Calculated properties

According to r2SCAN+U, Sr₁₆CuCo₇Te₈O₄₈ (space group P-1, no. 2) (remark: the magnetic order is undecided) has a magnetic moment of 0.03 μB/atom.
At the r2SCAN+rVV10 level, Ba₄VN₄(111) (space group P-1, no. 2) shows a surface energy of 0.62 J/m².
When Te6O11Cl2 (Cmcm) is measured, the density is 5.52 g/cm³ (X-ray density). According to r2SCAN+rVV10, Te₆O₁₁Cl₂ (space group Cmcm, no. 63) has a density ρ of 5.52 g/cm³, an energy relative to the most stable decomposition products of -27 meV atom⁻¹ and a cohesive energy per atom of 3.68 eV atom⁻¹.
According to DD-r2SCANH with spin-orbit coupling, La₃YO₆ (space group R-3, no. 148) has a minimum direct energy gap less the fundamental gap with the dielectric-dependent hybrid DD-r²SCANH of 0.00 eV.
At the r²SCAN level, 3R β-copper(I) thiocyanate shows a shear modulus of 17 GPa and a Young's modulus of 45 GPa.
At the r²SCAN level, ScIn₂Se₄ (space group R-3m, no. 166) shows a mean atomic volume of 28.1 Å3/atom.
At the r²SCAN level, TaNb₂C₂ (space group R-3m, no. 166) shows a density ρ of 10.07 g/cm³, an energy relative to the most stable decomposition products of 30 meV atom⁻¹, a cohesive energy per atom of 7.86 eV atom⁻¹ and a density of states at the Fermi level of 0.32 per eV per atom.
According to r²SCAN, ThMn₂Ge₂ (space group I4/mmm, no. 139) has a mean atomic volume of 18.9 Å3/atom.